DFT results

| Formula | Space group | Case | Method | Remark | Result |
|---|---|---|---|---|---|
| isolated neutral N–Lu atom pair | - | lowest-lying state found, central collision (b = 0), energy in the centre-of-mass frame | scalar-relativistic PBE0 | not checked against measurements | minimum interatomic separation R_min in a collision at 1000 eV 0.4534 Å; minimum interatomic separation R_min in a collision at 3000 eV 0.3052 Å |
| aqueous cleavage of the B-O bond of B(OH)2-OSi(OH)3 (a cluster model of borosilicate glass) by HF with acetic acid | - | 3 additional explicit water molecules, 1 M preassociated etchant, associative pathway | PBE0-D3(BJ)/SMD//B3LYP-D4 | this method missed its lab check; in ωB97M-V/SMD it lies below a neighboring minimum, so is no barrier from that side | Gibbs free energy of the second transition state (H transfer) relative to the separated reactants at 25 °C 18.1 kJ/mol |
| HfZrO4 | Pc | interstitial N, polar orthorhombic phase, Hf and Zr in alternate (001) planes, charge -2, spin 1/2, about C1 symmetry, nucleus: O with 2 Zr at 2.03 to 2.61 Å and 2 Hf at 2.08 to 2.15 Å, 2.55 Å from the atom with the most spin | r2SCAN on HSE06 geometries | this charge is never the stable one; the sign means little, as η is near 1 | ¹⁷O C_Q 0.53 MHz |
| bare (0001)-oriented ruthenium surface | - | C atom (in CO; bonded to O, and to 3 Ru of the surface) of reacted RuCpEt(CO)2 (split into C8H10ORu (on Ru) and CO (on Ru)), adsorbed at an areal density of 0.99/nm² | PBEsol ΔSCF on r2SCAN+rVV10 geometries | its lab check passed, but had no case like this; other products may be lower | C 1s binding energy (referenced to the Fermi level, calibrated to one measured line) 285.11 eV |
| S in place of one Si atom in the top plane of the Si-terminated tetragonal WSi2(112) surface | - | S relaxes off the site | rev-vdW-DF2 | this method missed its lab check on pure metals | S_Si defect formation energy with chemical potentials from gas-phase H2S minus H2 for S and the elemental solid for Si -0.63 eV; energy of the impurity at this site relative to the same kind of site 4.4 Å deep (negative means more stable here) -1.50 eV |
| Ge on S's site in free-standing monolayer 2H-WS2 | - | - | rev-vdW-DF2 | - | ground-state charge for electron chemical potential at midgap 0.00 e |
| a-In–Ga–Zn–O with cation ratio In:Ga:Zn = 2:2:1 | - | O atom (bonded to 2 In, 1 Ga and 1 Zn at 1.83 to 2.47 Å), quenched structure 8, no defects | r2SCAN with semicore states | such values missed their lab check; a learned potential made the glass | ¹⁷O C_Q 4.12 MHz |
| near-interface Ga dangling bond with three N back-bonds at Al2O3/Al0.25Ga0.75N(0001) | - | 0.9 Å into the Al0.25Ga0.75N from interface 1, the Ga face, (0001), of Al0.25Ga0.75N against Al2O3, total charge 0, reaction: Ga• + HF → Ga-F + H | HSE | one path at one site in one model; the released atom ends up bonded, not free; not checked against measurements | reverse activation energy 0.60 eV |
| the reaction Al(CH3CH(CH2)CH3)2Br* → Al(CH3CH(CH2)CH3)2* + Br* on Al-terminated Al3Ti(110) | - | - | RPBE//rev-vdW-DF2 | - | reaction barrier measured from the adsorbed reactant 0.06 eV; apparent activation energy relative to the gas-phase reactant 0.05 eV |
| diamond-cubic Ge | Fd-3m | interstitial C, at the measured lattice, charge 0 | r²SCAN | such values missed their lab check; the ground state's spin is unsure; one k-point can split like atoms by about 0.3 eV | Ge 2p XPS binding energy shift from the pristine host (initial-state approximation, one atom 1.8 Å away from the defect center) -0.05 eV; initial-state Ge 2p core-level binding-energy shift relative to the perfect crystal, averaged over 2 atoms 1.9 Å from the defect center -0.19 eV; initial-state Ge 2p core-level binding-energy shift relative to the perfect crystal, averaged over 2 atoms 3.2 Å from the defect center -0.19 eV; Ge 2p XPS binding energy shift from the pristine host (initial-state approximation, one atom 3.4 Å away from the defect center) -0.12 eV; average initial-state Ge 2p core-level shift (CLS, binding-energy scale) from pristine bulk for 2 atoms in the shell 3.6 Å from the defect center, lower in value of the shell's 2 environments -0.17 eV; initial-state Ge 2p core-level binding energy shift relative to the pristine crystal for an atom 3.6 Å from the defect center (higher value of 2 inequivalent site types at that distance) -0.07 eV |
| polar orthorhombic (Pca21) Hf0.5Zr0.5O2 with La on 6.25% of the cation sites and compensating vacancies on 1.56% of the O sites | - | stress-free, one quasi-random Hf15Zr15La2O63 cell, uniform polarization reversal with the polar and spacer layers swapping roles | r²SCAN | the same calculation in r2SCAN+rVV10 missed its lab check; real films switch at far lower fields | E_c (intrinsic, max. path slope, forward) 10.8 MV/cm; theoretical intrinsic coercivity from the steepest slope of the polarization-reversal path, backward 5.2 MV/cm |
| Hf-doped SrTiO3 perovskite (1 Hf replacing Ti per 4 f.u.) | - | (111) film at -2% biaxial strain, space group P1, pseudocubic axes a ≤ b ≤ c, single domain at 0 K and fixed strain | LDA | the same calculation in r2SCAN+rVV10 missed its lab check; for one orientation of the dopants; the cell is polar, so this may be a frozen ferroelectric's response; omits the quantum motion that keeps real SrTiO3 non-polar | smallest principal component of the static permittivity tensor 93.5; middle eigenvalue of the static dielectric tensor 134; largest principal static dielectric constant 212 |
| wurtzite AlN with Sc on 25% of the cation sites, with the dopants filling whole columns along c | - | stress-free, Al36Sc12N48 cell | GGA-PBEsol | the same calculation in r2SCAN+rVV10 missed its lab check | ε_xx^∞ (x ⊥ c) 5.22; electronic contribution-only relative permittivity ε_∞,33, 3 ∥ c 5.45 |
| alpha-Al2O3 | R-3c | Mo on Al's site | DD-RSH-CAM | - | d_NN(Mo–O) at q = 0 2.03 Å; Mo dopant offset from the lattice site at q = 0 0.01 Å; d_NN(Mo–O) at q = -1 2.10 Å; Mo dopant offset from the lattice site at q = -1 0.08 Å; d_NN(Mo–O) at q = -2 2.11 Å; Mo dopant offset from the lattice site at q = -2 0.05 Å |
| NaCl-type AlN with 12.5% Zn and 4.17% Mo substitution on the cation sublattice | - | fully relaxed, single Al40Zn6Mo2N48 SQS | r2SCAN+rVV10 | the same calculation in HSE06 missed its lab check | computed band gap E_g (counting any defect levels) 0.8 eV |
| hydrogenated amorphous silicon, with 10% H (modelled as H12Si108) | - | reaction Si-Si + H2O → Si-OH + H-Si of one molecule with one Si-Si bond, at one 2.37 Å bond picked as typical, with the attacked Si bonded to 4 Si, and the leaving Si to 4 Si at angles of 90°, 96° and 116° to the bond | r2SCAN+rVV10 | barely checked against measurements; a learned potential made the glass; probably about 0.2 eV too low, to judge by coupled cluster on molecules; the highest of 2 saddles; a higher saddle may lie on the way | barrier to reaction from the molecule's energetically most favourable state beside the bond 1.25 eV |
| CuCl2(001) facet | - | reaction Cu(CH3)* + Cl* + CH4(g) → Cu(CH3)2* + HCl(g) at a top Cu atom (originally bonded to 4 Cl), 1.67 nm² supercell | r2SCAN+rVV10 | not checked against measurements; a lower magnetic state may exist; a state may be metastable; an electron also moves, which the equation doesn't show; its electronic state is in doubt | reaction energy ΔE for taking up the ligand 1.46 eV |
| gaseous GaH2Br | - | name: bromodihydridogallium | binary-encounter-Bethe (BEB) theory on Hartree-Fock orbitals with an ωB97M-V threshold | not checked against measurements | total electron impact ionisation cross-section at 12 eV 0.324 Å²; total electron impact ionisation cross-section at 15 eV 1.63 Å²; total electron impact ionisation cross-section at 20 eV 3.65 Å²; total electron impact ionisation cross-section at 30 eV 6.04 Å²; total electron impact ionisation cross-section at 50 eV 7.66 Å²; total electron impact ionisation cross-section at 70 eV 7.82 Å² |
| interstitial H in amorphous In-Ga-Zn oxide (In:Ga:Zn = 5:1:6) | - | charge +1, as a hydroxyl whose O is bonded to Zn at 2.12 Å, Zn at 2.18 Å, In at 2.22 Å, with the next O 2.39 Å from H | r²SCAN | a learned potential made the glass; this method's wavenumbers just missed their lab check | calculated harmonic O-H stretch frequency 3653 cm⁻¹; O–H bond length 0.972 Å; Bader charge of H 0.58 e |
| gas-phase reaction Ru2F10 → 2 RuF5 | - | - | optB88-vdW//PBE0-D3(BJ) | not checked against measurements; a ground state's spin is unsure | dissociation enthalpy (T = 298 K) 178.1 kJ/mol |
| interstitial Ge atom in fluorinated silicate glass (SiOF) containing 7% F | - | q = +2, average of the lowest-energy sites of the cells | r²SCAN | this method missed its lab check; the glass is a bond-switching model | nearest-neighbour distance from Ge 1.99 Å |
| the reaction Sc(CH3C(O)CHC(CH2)O)(acac)2* → Sc(acac)2* + CH3C(O)CHC(CH2)O* on Al/Sc-terminated Al3Sc(111) | - | acac: acetylacetonate | harmonic transition-state theory on rev-vdW-DF2 | this method missed its lab check on barriers | log10 of the forward rate constant in s⁻¹ at 200 °C 6.6; log10 of the forward rate constant in s⁻¹ at 300 °C 8.1; log10 of the forward rate constant in s⁻¹ at 400 °C 9.2; log10 of the reverse rate constant in s⁻¹ at 300 °C, per site at unit coverages 8.6 |
| gas-phase dissociative electron attachment e⁻ + SnH(vinyl) → Sn(vinyl) + H⁻ | - | - | CCSD(T)//ωB97X-D3(BJ) | not checked against measurements | thermochemical reaction threshold ΔE(0 K) 1.90 eV |
| gaseous GaMe2(CF3) | - | name: dimethyl(trifluoromethyl)gallium | B2GP-PLYP-D3(BJ)//ωB97X-D3(BJ) | not checked against measurements | adiabatic ionisation energy 8.97 eV; adiabatic electron affinity (EA_a) 0.58 eV; VDE (anion) 1.53 eV |